With r²SCAN, we obtain for cubic AgZnMn4Se8 [F-43m] a theoretical density of 5.54 g/cc, an energy relative to competing phases of 17 meV atom⁻¹, an E_coh of 3.36 eV atom⁻¹ and a DOS(EF) of 0.31 per eV per atom.
Calculations on cation-ordered rock-salt trilithium niobate with HSE06 yield an E_f of -2.50 eV atom⁻¹.
Calculations on a neutral Cu vacancy in Hf5Pt2Cu3In3Sn2 [R3m] (Cu-rich) with r2SCAN+rVV10 yield an energy of formation of 2.03 eV.
Calculations on orthorhombic Sc2InO [Cmcm] with r2SCAN+rVV10 yield an E_f of -1.92 eV atom⁻¹.
With r²SCAN, we obtain for monoclinic Al2V4O13 [C2/m] a weighted surface energy of the Wulff shape of 0.28 J m⁻², a fraction of the Wulff shape covered by the predominant {hkl} family of 70 %, a flatness of the Wulff polyhedron of 4.26, an elongation ratio of the Wulff shape of 1.12, a sphericity Ψ of the equilibrium particle shape of 0.62 and a formation energy of a 5 nm nanoparticle of -2.655 eV atom⁻¹.
With HSE06, we obtain for rhombohedral TlSbO3 [R-3] a calculated electronic band gap of 3.22 eV.
With r²SCAN, we obtain for the (100) surface plane of monoclinic Nb5VO15 [Cc] a surface energy per unit area of 0.54 J m⁻².
With r2SCAN+U, we obtain for the (12-32) surface plane of rhombohedral NdCuO3 [R-3c] a surface energy per unit area of 1.42 J m⁻².
Calculations on the (110) surface plane of tetragonal CuZn14InS16 [I-42m] with r²SCAN yield a surface energy per unit area of 0.54 J m⁻².
With r²SCAN, we obtain for rhombohedral Hf9N8Te8 [R-3m] an E_f of -1.37 eV atom⁻¹.
Calculations on orthorhombic Ba3LaAl8 [Pmma] with r²SCAN yield a theoretical density of 4.02 g/cc, an E_coh of 3.55 eV atom⁻¹ and a DOS(EF) of 0.198 per eV per atom.
With r2SCAN+rVV10, we obtain for monoclinic SnNb2AsO7F [Pc] an E_f of -2.42 eV atom⁻¹.
Calculations on monoclinic CsSnGeSiP3 [C2/m] with HSE06 yield a calculated electronic band gap of 1.87 eV.
Calculations on orthorhombic ZnGaON [Pmn21] with HSE06 yield a calculated electronic band gap of 2.72 eV.
With r²SCAN, we obtain for orthorhombic BaSc35As25S10 [Pmm2] a V/N of 20.2 Å^3/atom.
Calculations on a neutral S vacancy in Ca3Y4S8 [C2/m] with r²SCAN yield a change in net magnetic moment per vacancy of 0.00 μ_B.